Computed values

With PBE+D3(BJ), we obtain for Pb2SeTe (P-4m2) an average volume per atom of 44 Å³ per atom.
Calculations on In2Ga3AlN6 (Cm) (+1.5% biaxial strain in the (100) plane) with PBEsol yield a direction-averaged hole mass m<sub>h</sub> (harmonic mean) of 0.282 m_0, an energy relative to the unstrained structure of 5.860 meV per atom and an average in-plane stress (σ<sub>xx</sub> + σ<sub>yy</sub>)/2 (tensile > 0) of 5.008 GPa.
Calculations on IrCo<sub>3</sub> (P-6m2) with PBEsol yield an average volume per atom of 12 Å³ per atom.
Calculations on ordered Ge<sub>1.5</sub>Si<sub>1.5</sub>N<sub>4</sub> (R3) with PET-MAD-S 1.6 (machine-learned potential) yield a formation enthalpy of -0.7 eV per atom.
With WC, we obtain for ordered Sn<sub>0.25</sub>Ge<sub>0.25</sub>Si<sub>0.5</sub>O<sub>2</sub> (Amm2) (remark: doubtful: it includes the strain energy of another functional's geometry) an energy difference ΔE with respect to the Pmmm ordered configuration of -10.53 meV per atom.
With PBEsol, we obtain for CaSrTi2O6 (Fm-3m) a formation enthalpy of -3.2 eV per atom.
Calculations on FeNi<sub>2</sub> (I4/mmm) with SevenNet-0 (machine-learned potential) yield a bulk elastic modulus of 122 GPa.
Calculations on pyrite-type PtP<sub>2</sub> with PBEsol yield a formation enthalpy of -0.8 eV per atom.
With MACE-MPA-0 (machine-learned potential), we obtain for KLaHf<sub>2</sub>O<sub>6</sub> (P4/mmm) (remark: without LO-TO splitting) a highest-frequency Γ mode without LO–TO splitting of 769 cm^-1.
Calculations on GaCdInO4 (R3m) with r2SCAN yield a calculated lowest direct band-gap energy E<sub>dir</sub> of 1.230 eV.
Calculations on ordered CdS<sub>0.5</sub>Se<sub>0.5</sub> (Cm) with HSE06@PBE yield a calculated lowest direct band-gap energy E<sub>dir</sub> of 1.604 eV.
Calculations on Mn<sub>3</sub>Co<sub>3</sub>AsSbP (P-6) with PBE yield an average volume per atom of 13 Å³ per atom.
Calculations on a sheet of CrSBr (+2.4% uniaxial strain in its plane, at right angles to a shortest lattice vector, other dimensions held) with r2SCAN yield an avg. NN distance r<sub>NN</sub> of 2.429 angstrom, a thickness between the outermost atoms of 5.574 angstrom, a distance from chromium to the closest atom in its first coordination shell of 2.387 angstrom and a longest Cr bond length in the first coordination shell of 2.511 angstrom.
With vdW-DF-C09, we obtain for CoPt2NiGe4 (Pm) a formation enthalpy of -0.3 eV per atom.
Calculations on ordered Hf<sub>0.5</sub>Ti<sub>0.5</sub>GeO<sub>4</sub> (C2/m) ((010)-plane biaxial strain: +1%) with PET-OMat-S (machine-learned potential) yield an energy relative to the unstrained structure of 2.227 meV per atom and an average in-plane stress (σ<sub>xx</sub> + σ<sub>yy</sub>)/2 (tensile > 0) of 3.245 GPa.
Calculations on Al<sub>2</sub>HgSn (Cm) with PBE yield a DOS at the Fermi level of 0.435 states/eV per atom.
Calculations on ScCd2 (I41/amd) (on the lattice of ScZn2) with PBE yield a density of states within about 0.4 eV of the Fermi energy of 0.688 states/eV per atom.
With PET-OMat-S (machine-learned potential), we obtain for ScInN2 (Cm) an average volume per atom of 12 Å³ per atom.
Calculations on Sr<sub>2</sub>Ge<sub>2</sub>As<sub>3</sub>Cl<sub>3</sub> (Cm) with MACE-MPA-0 (machine-learned potential) (remark: doubtful: it relaxed to a cell whose proportions differ from the given one's by over 8%) yield a formation enthalpy of -1.0 eV per atom.
With PBE, we obtain for CsY2CAs (P4mm) (-1% biaxial strain in the (001) plane) a cell length a of 4.748 angstrom, a lattice parameter c of 7.671 angstrom, a density of 3.818 g/cc, an avg. NN distance r<sub>NN</sub> of 2.727 angstrom, a distance from cesium to the closest atom in its first coordination shell of 3.420 angstrom and a longest Cs bond length in the first coordination shell of 3.420 angstrom.
Calculations on ordered Ta<sub>0.5</sub>Nb<sub>0.5</sub>N (Imm2) (+3% strain along the [001] axis, no transverse cell relaxation) with PBE yield an energy relative to the unstrained structure of 16.89 meV per atom and an axial stress under uniaxial loading (tensile positive) of 16.75 GPa.
Calculations on Ga<sub>3</sub>B<sub>3</sub>N<sub>5</sub>P (P3m1) with LDA (remark: doubtful) yield a density of states within about 0.4 eV of the Fermi energy of 0.122 states/eV per atom.
Calculations on FeCoNi<sub>2</sub> (R-3m) ((0001)-plane biaxial strain: -1%) with PBEsol yield an average volume per atom of 10 Å³ per atom.
With GFN1-xTB (tight binding), we obtain for NbW<sub>2</sub>MoSe<sub>8</sub> (Pmm2) (under uniaxial strain of -1% in the [001] direction) an energy relative to the unstrained structure of 0.832 meV per atom and an axial stress under uniaxial loading (tensile positive) of -1.446 GPa.